{"compound": "HfZrO4", "space_group": "Pc", "system": "O-site vacancy neighboring an O-site vacancy (V_O–V_O), alloy with ordered site occupancies, energetically preferred defect structure taken separately for each charge", "method": "DFT (r2SCAN)", "remark": "not checked against measurements", "relaxation volume for q = +1, EF at the VBM [Å3]": -3.1, "V_rel (q = +1, EF = CBM) [Å3]": -1.0}
{"compound": "InGaZnO4 quenched into the amorphous state at 270 K ps⁻¹", "system": "O atom (bonded to 1 In and 2 Ga; 2.44 Å from the defect) at an O vacancy holding one H (charge -1; as H on metal; the missing O was bonded to 1 In, 1 Ga and 1 Zn; nearest metals Zn at 1.5 Å, Ga at 2.0 Å, In at 2.8 Å, In at 3.2 Å and Ga at 3.3 Å)", "method": "HSE06 on r²SCAN geometries", "remark": "such values missed their lab check; a learned potential made the glass; it may ionize in a larger cell; metals trap two of the electrons, and in HSE06 such forms are almost never as stable as charge +1", "¹⁷O quadrupole coupling constant (C_Q) [MHz]": 5.62}
{"compound": "pristine (0001) facet of β-phase Si3N4", "system": "N atom (bonded to 2 C, and to Si of the surface) of intact adsorbed pyridine, coverage 0.67 × 10¹⁴ cm⁻²", "method": "PBEsol ΔSCF on r²SCAN+rVV10 geometries", "remark": "not checked against measurements; the surface is metastable, as it has a lower form", "core-level N 1s binding-energy shift (relative to N bonded to 2 C in gaseous pyridine) [eV]": -0.84}
{"compound": "Mo on free-standing pristine 1L 1H-MoS2 under +4% biaxial strain (tensile)", "system": "adatom at its adsorption site, supercell with 81 sheet atoms", "method": "r²SCAN+rVV10", "remark": "the spin state depends on the k-mesh", "highest occupied level relative to vacuum on the atom side [eV]": -4.73, "LUMO energy relative to the vacuum level on the atom's side [eV]": -4.59}
{"compound": "CaCu2Ge2", "space_group": "I4/mmm", "system": "(101) top surface, current in that plane and perpendicular to [010], single crystal with fully diffuse surfaces", "method": "r²SCAN + a Boltzmann size-effect model", "remark": "not checked against measurements; its bulk resistivity comes from a calculation that missed its lab check", "resistivity of a 5 nm wide square wire at 295 K [μΩ cm]": 25.2, "resistivity of a 10 nm wide square wire at 295 K [μΩ cm]": 16.5, "resistivity of a 20 nm wide square wire at 295 K [μΩ cm]": 12.0}
{"compound": "CsCl-type SrCd", "method": "RPBE", "lattice parameter a [Å]": 4.155, "experiment": "a = 4.011 Å (CsCl type)"}
{"compound": "gas-phase ion-pair formation e⁻ + BMe2(OSiMe3) → BMe(OSiMe3)⁺ + CH3⁻ + e⁻", "method": "r²SCAN-D4//ωB97X-D3(BJ)", "remark": "not checked against measurements", "0 K thermochemical threshold energy [eV]": 9.30}
{"compound": "the aqueous cleavage of the Si-O bond of Si(OSiH3)2F-OSiH3 (a cluster model of SiO2) by HF2⁻", "system": "3 further explicit waters, etchant at 1 mol/L, associative path", "method": "DLPNO-CCSD(T)/CBS//B3LYP-D4 plus ωB97M-V/SMD solvation", "remark": "this method missed its lab check", "Gibbs free energy of the product complex relative to the separated reactants at 25 °C [kJ mol⁻¹]": 8.6}
{"compound": "monoclinic HfO2", "space_group": "P21/c", "system": "F on O's site next to Si on Hf's site, in its lowest form at each charge", "method": "DD-r²SCAN", "remark": "not checked against measurements", "trap level Et − Ev (1+/0) [eV]": 5.19, "pressure derivative of the (+1/0) level position above the valence-band maximum [meV/GPa]": 33, "d[EC − ε(+1/0)]/dP [meV/GPa]": -25}
{"compound": "In-Ga-Zn oxide (amorphous, 4:1:1 metal atomic ratio)", "system": "O atom (bonded to 4 In; 2.95 Å from the defect) at an O vacancy holding one H (charge -1; as H on metal; the missing O was bonded to 3 In and 1 Zn; nearest metals Zn at 1.6 Å, In at 2.1 Å, In at 2.2 Å, In at 3.6 Å and In at 3.7 Å)", "method": "DFT (r2SCAN)", "remark": "not checked against measurements; a learned potential made the glass; it may ionize in a larger cell; metals trap two of the electrons, and in HSE06 such forms are almost never as stable as charge +1; includes a lasting rearrangement of the glass; without the cell's charged background, about 0.2 eV higher per unit of positive charge; with the core hole its sign may differ", "O 1s binding energy shift without final-state effects, relative to the O average in the defect-free film [eV]": 0.15, "initial-state O 1s core-level binding energy shift relative to the same atom in the defect-free structure [eV]": 0.10}
{"compound": "bare TiN(100) slab", "system": "reaction Ru(EtCp)(dmpd) → Ru(EtCp)* + dmpd* (Ru(EtCp)(dmpd) = (2,4-dimethylpentadienyl)(ethylcyclopentadienyl)ruthenium) at a full inhibitor layer of trimethoxy(propyl)silane (bound by Si(nPr)(OMe)3 → SiC5H13O2* + CH3O*; 1.7 per nm²), supercell area of 1.78 nm²", "method": "rev-vdW-DF2//r²SCAN+rVV10", "remark": "not checked against measurements; a structure isn't fully relaxed; from a constrained structure, not a true saddle", "ETS − E(separated reactants) [eV]": 4.84, "inhibitor-induced shift in transition-state energy (inhibited minus uninhibited surface, each at its best site) [eV]": 4.46}
{"compound": "a-In-Ga-O (cation ratio In:Ga = 3:1)", "system": "O atom (bonded to 4 In; to 3 In without the defect; 2.89 Å from the defect) at interstitial H (charge +1; as a hydroxyl; nearest metals In at 2.6 Å, In at 2.7 Å, In at 2.8 Å, In at 2.9 Å and In at 3.0 Å)", "method": "DFT (r2SCAN)", "remark": "such values missed their lab check; a learned potential made the glass; includes a lasting rearrangement of the glass", "¹⁷O quadrupole coupling constant (C_Q) [MHz]": -3.55, "η (EFG)": 0.89}
{"compound": "α-quartz SiO2", "space_group": "P3_221", "system": "Fe substitutional on Si (Fe_Si), charge -1, spin 5/2, about C2 symmetry, nucleus: O with 1 Si at 1.58 Å and 1 Fe at 1.83 Å, 1.83 Å from the atom with the most spin, mean of 2 alike", "method": "hybrid DFT (HSE06)", "PAW-sphere p spin population of the atom [electrons]": 0.122}
{"compound": "bare cubic TaN(100), distorted", "system": "reaction HfI4 → HfI3* + I*, supercell area 1.54 nm², p_gas = 10 Pa", "method": "transition-state theory on rev-vdW-DF2//r²SCAN+rVV10", "remark": "this method missed its lab check on sticking probabilities; a structure isn't fully relaxed; its electronic state is in doubt; the ideal slab's distortion is peculiar to this cell", "log₁₀ of the forward reaction rate per surface site (s⁻¹) at 250 °C, back reaction ignored": 3.9}
{"compound": "PtCl2(CO)2 + NH3 → PtH(NH2)Cl2(CO)2 (gas phase, oxidative addition)", "method": "PBE0-D3(BJ)//ωB97X-D3(BJ)", "remark": "the same calculation in ωB97M-V missed its lab check on transition metals' reaction enthalpies", "ΔH_rxn at 298 K [kJ mol⁻¹]": 171.9}
{"compound": "P63mc 4H-SiC with 2.78% Ge occupancy of the C sublattice (1.3×10²¹ cm⁻³)", "system": "periodically repeated neutral dopants, k site coordinated by 4 Si, r2SCAN lattice constants of the pristine host, site symmetry 3m, no SOC", "method": "LAK on r²SCAN geometries", "remark": "not checked against measurements", "theoretical undoped host band gap [eV]": 3.008}
{"compound": "gaseous SiClBr3", "system": "name: tribromochlorosilane", "method": "binary-encounter-Bethe (BEB) theory on Hartree-Fock orbitals with an ωB97M-V threshold", "remark": "not checked against measurements", "total ionisation cross section σ_ion for 100 eV electrons [Å²]": 15.6, "total ionisation cross section σ_ion for 200 eV electrons [Å²]": 11.8, "total ionisation cross section σ_ion for 500 eV electrons [Å²]": 6.64, "total ionisation cross section σ_ion for 1000 eV electrons [Å²]": 3.95}
{"compound": "the reaction Al(CH3CH(CH2)CH3)3I* → Al(CH3CH(CH2)CH3)2I* + CH3CH(CH2)CH3* on Al-terminated γ-TiAl(110)", "method": "rev-vdW-DF2", "TS Al···C distance (bond cleavage) [Å]": 2.92, "ν_imag of the transition state (magnitude, slab frozen) [1/cm]": 25, "net charge on the adsorbate at the saddle point (Bader partitioning) [e]": -0.85, "zero-point energy contribution to the forward activation barrier [eV]": 0.02}
{"compound": "Si(100)-(2×1), with one H on each dimer atom", "system": "surface Si atom (bonded to 3 Si, and to O of the adsorbate; level with the adsorbate-free surface's top heavy atom) beside reacted butanal (turned into C4H9O (with H from the slab, on Si)), coverage 0.85 per nm²", "method": "r²SCAN+rVV10", "remark": "other products may be lower", "shortest Si–Si bond length [Å]": 2.36, "longest Si-Si bond distance [Å]": 2.41, "r(Si_surf–O_ads) [Å]": 1.65}
{"compound": "monoclinic ZrO2", "space_group": "P2_1/c", "system": "Si substitutional on Zr neighboring a native O interstitial (Si_Zr–O_i), most stable configuration of each charge state", "method": "hybrid DFT (HSE06)", "remark": "the supercell may bias an open shell's anisotropy; not checked against measurements", "ΔE^f (q = +1, EF = Ev, hydrostatic, ΔV/V0 = -1.5%) [meV]": -2, "ΔE^f (q = +1, EF = Ev, hydrostatic, ΔV/V0 = +1.5%) [meV]": -13, "change in defect formation energy at -2% biaxial strain in the (001) plane for charge state +1, with the Fermi level at the VBM [meV]": -383, "change in defect formation energy at +2% biaxial strain in the (001) plane for charge state +1, with the Fermi level at the VBM [meV]": 193, "ΔE^f (q = +1, EF = Ev, σ ∥ [100], ε = -1%) [meV]": -71, "ΔE^f (q = +1, EF = Ev, σ ∥ [100], ε = +1%) [meV]": 71}
{"compound": "the gas-phase dissociative electron attachment e⁻ + NiH(dmap) → NiH⁻ + dmap", "system": "dmap: 1-dimethylamino-2-propoxo", "method": "r²SCAN-D4//ωB97X-D3(BJ)", "remark": "not checked against measurements; a ground state's spin is unsure", "0 K thermochemical threshold energy [eV]": 3.14}
{"compound": "single F atom adsorbed on a free-standing β-arsenene monolayer", "method": "r²SCAN+rVV10", "remark": "not checked against measurements", "binding energy of the free neutral atom to the sheet (positive if bound) [eV]": 2.65}
{"compound": "non-polar orthorhombic (Pbcn) HfO2 with Al on 12.5% of the cation sites and compensating vacancies on 3.12% of the O sites, with the dopants clustered on neighbouring sites", "system": "Hf28Al4O62 supercell, cell shape and volume relaxed to zero stress", "method": "DFT-PBEsol", "remark": "not checked against measurements", "shortest pseudocubic lattice parameter [Å]": 4.883, "intermediate pseudocubic lattice parameter [Å]": 5.135, "largest of the three pseudocubic cell lengths [Å]": 5.614}
{"compound": "adsorbed CO layer on Si-terminated h-MoSi2(10-11)", "system": "A = 1.07 nm²", "method": "rev-vdW-DF2", "eΦ at an adsorbate coverage of 0.9 per nm² [eV]": 5.20, "average QTAIM (Bader) charge per adsorbate at 0.9 nm⁻² [e]": -0.42, "eΦ at an adsorbate coverage of 3.7 per nm² [eV]": 5.57, "average QTAIM (Bader) charge per adsorbate at 3.7 nm⁻² [e]": -0.55, "eΦ at an adsorbate coverage of 5.6 per nm² [eV]": 5.83, "average QTAIM (Bader) charge per adsorbate at 5.6 nm⁻² [e]": -0.60}
{"compound": "NiSi", "space_group": "Pnma", "system": "unsupported (100) film with a thickness of 0.77 nm, made, 12-atomic-layer slab, Si-terminated on both sides, unrelaxed spacing of 0.87 Å to the subsurface Ni layer, ordered F adlayer of 5.4 atoms/nm² on the top surface", "method": "DFT (r2SCAN)", "optimized spacing between layers 1 and 2, counted from the top surface [Å]": 0.823, "optimized spacing between layers 2 and 3, counted from the top surface [Å]": 0.171, "optimized spacing between layers 3 and 4, counted from the top surface [Å]": 0.627}
{"compound": "transition state in the aqueous oxidation of the Si-H bond of Si(SiH3)3-H (a cluster model of silicon) by HOCl", "system": "3 further explicit waters, etchant at 1 mol/L, one-step oxidation; at this point: Si-O forms, H-O forms, Si-H breaks, O-Cl breaks and 2 H transfers", "method": "B3LYP-D4/C-PCM", "Si–H_LG distance (LG: leaving group) [Å]": 1.627, "imag. freq. (abs. value) [1/cm]": 740, "Si-O distance (forming bond) [Å]": 2.927, "angle between the forming bond and the leaving-group bond [degrees]": 6}
{"compound": "anatase TiO2 with 4 In for Ti and 2 O vacancies in 8 formula units", "system": "lowest arrangement found, stress-free, space group C2/m, the ideal anatase cell's axes a ≤ b", "method": "DFT-PBEsol", "remark": "the same calculation in PBEsol on the r2SCAN+rVV10 structure missed its lab check; the anatase cell is partly reconstructed", "ε∞ along a": 4.42, "optical dielectric constant along the b axis": 4.61, "ε^∞_cc": 4.70}
{"compound": "CCHCCHO* + O* → CCHCCO* + OH* step on the (10-15) surface of Ru", "method": "optB88-vdW//rev-vdW-DF2", "remark": "the same calculation in rev-vdW-DF2 missed its lab check; a much lower path may exist", "activation energy Ea (reference: reactants adsorbed separately) [eV]": 2.27}
{"compound": "Si(OSiH3)F2–OSiH3 + H2O (aqueous Si–O cleavage assisted by HF, SiO2 cluster model)", "system": "3 additional explicit water molecules, 1 M etchant, associative mechanism", "method": "ωB97M-V/SMD//B3LYP-D4", "remark": "this method missed its lab check; the change with temperature is unreliable", "Gibbs energy of activation at 80 °C taken as the largest increase from the reactants or any preceding minimum [kJ mol⁻¹]": 70.5, "base-10 logarithm of the per-bond Eyring rate in s⁻¹ at 80 °C and an etchant concentration of 1 mol L⁻¹": 2.4}
{"compound": "gaseous P(tBu)Cl2", "system": "name: (tert-butyl)dichlorophosphine", "method": "ωB97X-D3(BJ)", "Hirshfeld partial charge on phosphorus [e]": 0.19, "net charge on the tert-butyl ligand from Hirshfeld population analysis [e]": 0.00, "Hirshfeld charge q(Cl) per atom [e]": -0.09}
{"compound": "gas-phase reaction ZnI2 → ZnI + I", "method": "a collision-limit estimate on ωB97M-V//PBE0-D3(BJ)", "remark": "not checked against measurements", "common logarithm of an upper bound on the high-pressure-limit rate constant in s⁻¹ at 200 °C": -16.1, "common logarithm of an upper bound on the high-pressure-limit rate constant in s⁻¹ at 300 °C": -10.3, "common logarithm of an upper bound on the high-pressure-limit rate constant in s⁻¹ at 400 °C": -6.3}
{"compound": "In-Ga-Zn oxide (amorphous, 3:1:1 metal atomic ratio)", "system": "In atom (bonded to 5 O; 3.97 Å from the defect) at interstitial H (charge -1; as a hydroxyl; nearest metals Zn at 2.3 Å, Zn at 2.4 Å, Ga at 2.5 Å, Ga at 2.6 Å and In at 2.6 Å)", "method": "LAK on r²SCAN geometries", "remark": "such values missed their lab check, which had only other elements; a learned potential made the glass; it may ionize in a larger cell; metals trap two of the electrons, and in HSE06 such forms are almost never as stable as charge +1", "indium-115 quadrupolar coupling C_Q [MHz]": -105}